## PtPd2Cu (P4/mmm)
PET-MAD-S 1.6 (machine-learned potential) results
ΔE_f: -0.11 eV per atom

## Zr3Cu2 (I4/mmm)
rVV10 results
atomic volume: 19.0 Å3/atom

## Ag2Ga2SSe3 (R3m), at the lattice parameters of In2Ga2SSe3
r2SCAN+D3(BJ) results
N(E) within ~0.2 eV of E_F: 0.712 states/eV per atom

## SrPdP (I41md), -0.5% [100] uniaxial strain
r2SCAN results
cell parameter along the c axis: 14.45 Å
crystal density: 5.756 g/cm^3
mean NN distance: 2.676 Å
shortest Sr–neighbor distance in the first coordination shell: 3.191 Å
maximum first-shell Sr–neighbour separation r_max: 3.236 Å
average strain perpendicular to the loading direction: 0.137 %